PtAu2Zn (space group P4mm, No. 99) by r2SCAN+rVV10 -> density of states N(E) averaged over approximately E_F ± 0.2 eV 0.280 states/eV per atom, mean magnitude of the group velocity on the Fermi surface 10.46 10⁵ m/s
HfGe2 (space group P6_222, No. 180) by PBEsol -> density of states N(E) averaged over approximately E_F ± 0.2 eV 0.362 states/eV per atom
BaMn2Sn2 (space group I4/mmm) by optB86b-vdW -> density of states N(E) averaged over approximately E_F ± 0.2 eV 0.396 states/eV per atom, maximum local spin moment 3.694 μ_B
CoCuPd8 (space group Cmmm, No. 65) by PBEsol -> density of states N(E) averaged over approximately E_F ± 0.2 eV 1.537 states/eV per atom, degree of spin polarisation around E_F -39.42 %, G_Hill 66.19 GPa, VRH-averaged elastic modulus E 178.9 GPa, maximum local spin moment 2.135 μ_B, ν_H 0.351
Zr3SnH (space group Pm-3m, No. 221) by PBEsol+SOC -> density of states N(E) averaged over approximately E_F ± 0.2 eV 1.129 states/eV per atom
Co3InAl2 (space group P4/mmm, No. 123) by rSCAN -> density of states N(E) averaged over approximately E_F ± 0.2 eV 0.456 states/eV per atom
CdCuOS (space group P4/nmm, No. 129), biaxial ε_∥ = -0.75%, (100) plane by HSE06 -> density of states N(E) averaged over approximately E_F ± 0.2 eV 0.156 states/eV per atom, strain-induced change in total energy 0.515 meV per atom, average in-plane stress (tensile positive) -0.551 GPa
Cr3N2 (space group R-3m, No. 166), uniaxial strain ε = -2.4% along [1-100] by LDA -> density of states N(E) averaged over approximately E_F ± 0.2 eV 0.760 states/eV per atom, strain-induced change in total energy 8.295 meV per atom, σ_uniaxial (tensile > 0) -13.61 GPa
ZrSSe (space group P-3m1, No. 164), same cell size and shape as PtSSe by r2SCAN+D3(BJ) -> density of states N(E) averaged over approximately E_F ± 0.2 eV 0.125 states/eV per atom
Si3CSn2 (space group Imm2, No. 44) by HSE03 -> density of states N(E) averaged over approximately E_F ± 0.2 eV 0.084 states/eV per atom, G_Hill 51.59 GPa, VRH-averaged elastic modulus E 129.6 GPa, ν_H 0.256, estimated Vickers hardness (empirical correlation) 7.791 GPa, speed of sound (longitudinal, polycrystalline) 5.920 km/s
Pd5Sn (space group C2/m, No. 12) by LAK -> density of states N(E) averaged over approximately E_F ± 0.2 eV 0.479 states/eV per atom
Tl2Se (space group P-3m1) by rSCAN -> density of states N(E) averaged over approximately E_F ± 0.2 eV 0.044 states/eV per atom
PdNi2AgSn2 (space group Cmmm, No. 65), under biaxial strain of +2.4% in the (100) plane, other dimensions fixed by HSE06 -> density of states N(E) averaged over approximately E_F ± 0.2 eV 0.427 states/eV per atom, strain-induced change in total energy 15.15 meV per atom, average in-plane stress (tensile positive) 5.279 GPa
ScZr2Zn (space group I-4m2, No. 119) by vdW-DF -> density of states N(E) averaged over approximately E_F ± 0.2 eV 1.149 states/eV per atom, mean magnitude of the group velocity on the Fermi surface 2.531 10⁵ m/s
1T-PdSe2 (space group P-3m1), -2% uniaxial strain along [0001] by OFR2 -> density of states N(E) averaged over approximately E_F ± 0.2 eV 0.402 states/eV per atom, mean magnitude of the group velocity on the Fermi surface 5.451 10⁵ m/s, strain-induced change in total energy 1.457 meV per atom, σ_uniaxial (tensile > 0) -1.039 GPa
Hf2GaC (space group R-3m, No. 166) by r2SCAN+rVV10 -> density of states N(E) averaged over approximately E_F ± 0.2 eV 0.257 states/eV per atom, mean magnitude of the group velocity on the Fermi surface 6.956 10⁵ m/s
BaAgZn2Ga (space group Imm2, No. 44) by PBEsol -> density of states N(E) averaged over approximately E_F ± 0.2 eV 0.502 states/eV per atom, G_Hill 16.92 GPa, VRH-averaged elastic modulus E 46.01 GPa, ν_H 0.360, speed of sound (longitudinal, polycrystalline) 3.371 km/s, polycrystalline shear wave velocity 1.579 km/s
LuCoIrGe2 (space group I-4m2), +1.5% biaxial strain in the (001) plane, other dimensions held by rev-vdW-DF2 -> density of states N(E) averaged over approximately E_F ± 0.2 eV 0.505 states/eV per atom, strain-induced change in total energy 7.521 meV per atom, average in-plane stress (tensile positive) 4.531 GPa
Ga4AlP2Bi3 (space group R3m, No. 160) by optB86b-vdW -> density of states N(E) averaged over approximately E_F ± 0.2 eV 0.107 states/eV per atom
SrCu2Al3 (space group P6/mmm, No. 191) by HSE06 -> density of states N(E) averaged over approximately E_F ± 0.2 eV 0.256 states/eV per atom
Y3PdCd2 (space group P4/mmm, No. 123) by mBEEF -> density of states N(E) averaged over approximately E_F ± 0.2 eV 0.667 states/eV per atom
SnPtS2Te2 (space group P3m1, No. 156) by r2SCAN+SOC -> density of states N(E) averaged over approximately E_F ± 0.2 eV 0.335 states/eV per atom
VNi2Al (space group Fm-3m, No. 225) by HSE06 -> density of states N(E) averaged over approximately E_F ± 0.2 eV 0.470 states/eV per atom, mean magnitude of the group velocity on the Fermi surface 4.133 10⁵ m/s
HfSn3Zr4N2 (space group Fmmm, No. 69), same cell size and shape as HfTi3Zr4N2 by r2SCAN (remark: doubtful) -> density of states N(E) averaged over approximately E_F ± 0.2 eV 0.450 states/eV per atom